Computed values

Crystal, Space group, Case, Functional, Remark, Result
Ca2Au, I4/mmm, on the lattice of Ca2Rh, r2SCAN meta-GGA, -, "resistivity times mean free path, ρλ (along c) 12.71 10⁻¹⁶ Ω m²"
PtNiCu₂, P4/mmm, -, vdW-DF2, -, "resistivity times mean free path, ρλ (along c) 12.05 10⁻¹⁶ Ω m²"
LaNi2P2, I4/mmm, +2% biaxial strain in the (001) plane, DFT (PBEsol), -, "resistivity times mean free path, ρλ (along c) 12.23 10⁻¹⁶ Ω m²; energy relative to the unstrained cell 8.909 meV/atom; mean in-plane stress, positive in tension 4.673 GPa"
Ca4AuGa, P4/mmm, on the lattice of Sr4AuGa, r2SCAN meta-GGA, -, "resistivity times mean free path, ρλ (along c) 33.37 10⁻¹⁶ Ω m²"
VNiSi, P63/mmc, -, r2SCAN meta-GGA, -, "resistivity times mean free path, ρλ (along c) 11.52 10⁻¹⁶ Ω m²"
ZnAg5, P4/mmm, -, r2SCAN meta-GGA, -, "resistivity times mean free path, ρλ (along c) 9.590 10⁻¹⁶ Ω m²"
Ir₃Li, P4/mmm, on the lattice of Ir3Zn, r2SCAN meta-GGA, -, "resistivity times mean free path, ρλ (along c) 9.442 10⁻¹⁶ Ω m²"
Sc₃Pd₂Ru, P4/mmm, -, r2SCAN meta-GGA, -, "resistivity times mean free path, ρλ (along c) 7.770 10⁻¹⁶ Ω m²"
LaScNi₂Ga₂, P-3m1, on the lattice of LaScNi2Sn2, r2SCAN meta-GGA, "doubtful: a control may not isolate what it is meant to, or may not be quite as described", "resistivity times mean free path, ρλ (along c) 19.91 10⁻¹⁶ Ω m²"
CuInSn, P6₃mc, on the lattice of AuInSn, r2SCAN meta-GGA, -, "resistivity times mean free path, ρλ (along c) 11.64 10⁻¹⁶ Ω m²"
La₂PtAu, P4/mmm, -, DFT (PBEsol), -, "resistivity times mean free path, ρλ (along c) 10.24 10⁻¹⁶ Ω m²; Poisson's ratio (Hill average) 0.402; longitudinal speed of sound in a polycrystal 3.099 km/s; transverse speed of sound in a polycrystal 1.254 km/s; elastic Debye temperature 145.5 K"
MgLaPdSi₂, I-4m2, -, r2SCAN meta-GGA, -, "resistivity times mean free path, ρλ (along c) 23.59 10⁻¹⁶ Ω m²"
AlLaRu₂Ge₂, P4mm, -, DFT (PBEsol), -, "resistivity times mean free path, ρλ (along c) 11.97 10⁻¹⁶ Ω m²"
Mo₂N, P6₃/mmc, -, r2SCAN meta-GGA, -, "resistivity times mean free path, ρλ (along c) 6.367 10⁻¹⁶ Ω m²"
Ta₂Nb₂CN, P3m1, -, r2SCAN meta-GGA, -, "resistivity times mean free path, ρλ (along c) 9.794 10⁻¹⁶ Ω m²"
Ag₂CuAl₃, P-3m1, -, DFT (PBEsol), -, "resistivity times mean free path, ρλ (along c) 9.834 10⁻¹⁶ Ω m²"
AgIn2, P4/nmm, -, DFT (PBEsol), -, "resistivity times mean free path, ρλ (along c) 14.25 10⁻¹⁶ Ω m²"
LaRu2Si2N, I4/mmm, -, r2SCAN meta-GGA, -, "resistivity times mean free path, ρλ (along c) 40.31 10⁻¹⁶ Ω m²"
Zn4RhNi, I4/mmm, -, r2SCAN meta-GGA, -, "resistivity times mean free path, ρλ (along c) 17.08 10⁻¹⁶ Ω m²"
CaSc₂Pt₃, P4/mmm, -, DFT (PBEsol), -, "resistivity times mean free path, ρλ (along c) 9.993 10⁻¹⁶ Ω m²"
SrCuPdGa2, I-4m2, -, DFT (PBEsol), -, "resistivity times mean free path, ρλ (along c) 16.25 10⁻¹⁶ Ω m²"
Ca₂PtAu₃, R-3m, on the lattice of Ca2PtNi3, DFT (PBEsol), -, "resistivity times mean free path, ρλ (along c) 15.26 10⁻¹⁶ Ω m²"
hcp Rh, -, at 8 GPa, DFT (PBEsol), -, "resistivity times mean free path, ρλ (along c) 2.613 10⁻¹⁶ Ω m²"
CaPd₂Ga₃, P6/mmm, -, r2SCAN meta-GGA, -, "resistivity times mean free path, ρλ (along c) 10.98 10⁻¹⁶ Ω m²"